Sr2ScRuO6 [C2/m] by r²SCAN -> shear modulus 68 GPa, Young's modulus 179 GPa
β-NaFeO2-type LiInSe2 by r²SCAN -> net magnetic moment 0.00 μB per atom
Sr2RhC2 [P-3m1, #164] by r2SCAN, at 300 K with vibrations -> volume at 300 K with vibrations by r2SCAN 21.20 Å³ per atom
Ti3ON [R3c] by r2SCAN+rVV10 -> density 5.22 g/cm³, energy above competing phases 48 meV/atom, cohesive energy 6.48 eV/atom, states at Fermi level 0.57 per eV per atom
CsNO3 [Pmmn, #59] by HSE06 -> calculated band gap 5.14 eV
Y2O2(O2) [P-3m1, #164] by HSE06 -> net magnetic moment 0.00 μB per atom
GePN3 [P21] by Boltzmann equation in the hybrid HSE06 -> share of the lattice thermal conductivity that is tunnelling between modes at 300 K by the Boltzmann equation in HSE06 0.12 %, ratio of the lattice thermal conductivity in HSE06 at 300 K in the best direction to that in the worst 1.31, lattice thermal conductivity in HSE06 at 300 K in the worst direction 50.42 W/(m K), mean width of the phonons, as a share of their frequency, in HSE06 at 300 K 0.5 %, mean lattice thermal conductivity at 300 K by the Boltzmann equation in HSE06 57.67 W/(m K)
Ti3GaC4(100) [Pm-3m, #221] by r²SCAN -> surface energy 1.47 J/m²
ScInS3 [Cmc21] by Boltzmann equation in r2SCAN+rVV10 -> share of the lattice thermal conductivity that is tunnelling between modes at 300 K by the Boltzmann equation in r2SCAN 2.00 %, ratio of the best direction's lattice thermal conductivity to the worst's at 300 K by the Boltzmann equation in r2SCAN 5.82, lattice thermal conductivity in its worst direction at 300 K by the Boltzmann equation in r2SCAN 1.40 W/(m K), mean width of the phonons, as a share of their frequency, at 300 K by the Boltzmann equation in r2SCAN 1.80 %, mean lattice thermal conductivity in r2SCAN with dispersion forces at 300 K 5.16 W/(m K)
Ge2S3 [C2, #5] by HSE06 -> calculated least direct gap 2.81 eV
La3InTe2 [C2/m, #12], temperature: 300 by Boltzmann equation in the hybrid HSE06 (remark: without scattering by electrons; metallic, and in good metals electrons carry most of the heat; the lattice part leaves out scattering by electrons, so may be too high) -> mean lattice thermal conductivity at 300 K by the Boltzmann equation in HSE06 10.93 W/(m K), lattice thermal conductivity in HSE06 at 300 K in the worst direction 9.13 W/(m K), ratio of the lattice thermal conductivity in HSE06 at 300 K in the best direction to that in the worst 1.36
ScGaO3 [C2/m, #12] by HSE06 (remark: without LO-TO splitting) -> highest zone-center phonon frequency 749 cm⁻¹
LaAuO3 [C2/m, #12] by HSE06 -> formation energy -1.88 eV per atom
Mg6SiO8 [Fm-3m, #225] by r2SCANh, of the electrons alone, at long wavelengths -> birefringence 0.000, refractive index 1.677
SrLaSi4 [I-4m2] by linear response in r2SCAN -> electron-phonon coupling λ 0.42
CuZnMoO5 [C2/m, #12] by r2SCAN+U -> net magnetic moment 0.00 μB per atom
Sc4ZrN5 [Immm] by phonons alone in r2SCAN, at 300 K -> mean free path of electrons at 300 K in r2SCAN, with any correction for spin-orbit coupling 14.4 nm, phonon-limited resistivity at 300 K 15.89 μΩ cm
CaAl2O4 [P2_1/m, #11] by Boltzmann equation in r2SCAN -> share of the lattice thermal conductivity that is tunnelling between modes at 300 K by the Boltzmann equation in r2SCAN 3.25 %, ratio of the best direction's lattice thermal conductivity to the worst's at 300 K by the Boltzmann equation in r2SCAN 1.78, lattice thermal conductivity in r2SCAN at 300 K in the worst direction 12.2 W/(m K), mean width of the phonons, as a share of their frequency, at 300 K by the Boltzmann equation in r2SCAN 1.06 %, mean lattice thermal conductivity at 300 K by the Boltzmann equation in r2SCAN 16.68 W/(m K)
In2AlSb3(116) [I-4m2, #119] by r²SCAN -> surface energy 0.50 J/m²
ZnAlPSe [Pmm2, #25] by r²SCAN -> formation energy -0.76 eV per atom
CaIn2Bi2 [P6_3/mmc, #194] by r²SCAN -> width of the hyperbolic range of photon energy 0.00 eV, chroma C* 3, lightness L* 76, redness a* -1, yellowness b* -3, share of sunlight that a flat surface absorbs 54 %
CaIr2GaSi(201) [P4/nmm, #129] by r²SCAN -> surface energy 1.60 J/m²
Sr4MnTi3O12 [Im-3m] by r2SCAN+U -> volume 11.7 Å³ per atom
WNiB2 [Amm2, #38] by r²SCAN -> density 11.81 g/cm³, energy above competing phases 128 meV/atom, cohesive energy 6.49 eV/atom, states at Fermi level 0.42 per eV per atom